| compound | system | functional | remark | core-level Al 2p3/2 binding-energy shift (relative to the substrate's own line) [eV] | initial-state part of the Al 2p3/2 shift (relative to the substrate's own line) [eV] | final-state (screening) part of the Al 2p3/2 shift (relative to the substrate's own line) [eV] |
|---|---|---|---|---|---|---|
| bare (110) face of NiAl | surface Al atom (bonded to 6 Ni and 2 Al, and to F of the adsorbate; 0.3 Å above the adsorbate-free surface's top heavy atom) beside adsorbed atomic F, coverage 1.08 per nm² | r²SCAN ΔSCF on r²SCAN+rVV10 geometries | its lab check passed, but had no case like this | 0.17 | 0.04 | 0.13 |